Calculated properties

Compound & Space group & Case & Functional & Result \\
\hline
CdCu$_{2}$SiSe$_{4}$ & I$\bar{4}$2m & - & r2SCAN+D3(BJ)-ATM & formation energy -0.46 eV per atom \\
Ge$_{2}$Si$_{3}$C$_{3}$ & P3m1 & +3% shear strain between [11-20] and [1-100] & r²SCAN & minimum optical phonon frequency ω$_{min}$ at the Γ point (imaginary modes negative) 71.82 cm^-1 \\
trigonal BaSi2 & P-3m1 & -2.4% uniaxial strain along [11-20], other dimensions held & r2SCAN+SOC & electronic density of states near the Fermi level (within about 0.2 eV) 0.287 states/eV per atom; Fermi velocity averaged over the Fermi surface 5.780 10⁵ m/s; strain energy 5.950 meV atom⁻¹; uniaxial normal stress (compression negative) -3.203 GPa \\
Sc$_{3}$LuN$_{4}$ & P$\bar{4}$3m & - & r2SCAN-L & volume 15.0 Å³/atom \\